First-principles data

Formula; Space group; Case; Method; Remark; Result
A15 AlMo3; Pm-3n; -; PET-OMat-S (machine-learned potential); without LO-TO splitting; highest-frequency Γ mode without LO–TO splitting 341 cm-1
Ga2In2P3Sb; Amm2; shear strain of +4.5% between the [001] and [010] directions; PBEsol; -; "nearest-neighbor distance averaged over all atoms 2.456 Å; min. P–1NN distance 2.372 Å; largest P–ligand distance in the first coordination shell 2.624 Å"
Ta2NbN3; P-62m; +2% uniaxial strain along [0001]; PBE; -; density of states within about 0.4 eV of the Fermi energy 0.110 states/eV per atom
SbAlNP; R3m; at the lattice parameters of GaAlNP; PBE; without LO-TO splitting; highest-frequency Γ mode without LO–TO splitting 611 cm-1
TiHf2S6; -; 2D form, biaxial strain ε_∥ = -1.5%; PBEsol; -; valence band maximum below the vacuum level 5.95 eV
Ge4SSeTe2; Pm; ε_biax = -1.5% in the (010) plane; HSE06; -; calculated direct gap E_g,dir 0.475 eV
Hf2TeSeS2; -; 2D form, biaxial strain ε_∥ = +1%; r2SCAN; -; electron affinity (EA) 4.89 eV
TiSi2O6; C222; ε_[100] = +2%, uniaxial; rigid-ion Morse (force field); -; atomic volume 15.6 Å3/atom